Calculated properties

Q: What does TM give for LaRhAs [P63/mmc, No. 194]?
A: The density of electronic states g(E) within roughly 0.2 eV on either side of the Fermi level is 0.977 states/eV per atom.

Q: What does PBEsol+SOC give for WCo2Cu [I4/mmm, No. 139] (in the unit cell of WRh2Cu)?
A: The density of electronic states g(E) within roughly 0.2 eV on either side of the Fermi level is 0.731 states/eV per atom and the largest single-site spin moment (m_max) is 0.000 μB.

Q: What does DFT-PBEsol give for Mo3Cr [Immm] (+1% biaxial strain in the (001) plane)?
A: The density of electronic states g(E) within roughly 0.2 eV on either side of the Fermi level is 0.701 states/eV per atom, the mean magnitude of the group velocity on the Fermi surface is 5.898 10⁵ m/s, the elastic strain energy is 3.792 meV per atom and the average in-plane stress (tensile positive) is 4.154 GPa.

Task: estimate the MS0 result for Zr2GaC MAX phase.
Answer: density of electronic states g(E) within roughly 0.2 eV on either side of the Fermi level 0.327 states/eV per atom

Q: What does DFT (LDA) give for TiCuAl5 [P4/mmm, No. 123]?
A: The density of electronic states g(E) within roughly 0.2 eV on either side of the Fermi level is 0.593 states/eV per atom.

Q: What does r2SCAN+SOC give for PdTe5 [P2/m, No. 10] (shear strain of +5.4% between the [100] and [010] directions)?
A: The density of electronic states g(E) within roughly 0.2 eV on either side of the Fermi level is 0.364 states/eV per atom, the elastic strain energy is 6.056 meV per atom and the shearing stress is 1.290 GPa.

Q: What does DFT (LDA) give for Cu2Si [Fm-3m, No. 225] (in the unit cell of Cu2Ge)?
A: The density of electronic states g(E) within roughly 0.2 eV on either side of the Fermi level is 0.376 states/eV per atom and the mean magnitude of the group velocity on the Fermi surface is 10.54 10⁵ m/s.

Task: estimate the mBEEF result for TiNiAl2 [P4/mmm, No. 123].
Answer: density of electronic states g(E) within roughly 0.2 eV on either side of the Fermi level 0.562 states/eV per atom and mean magnitude of the group velocity on the Fermi surface 4.213 10⁵ m/s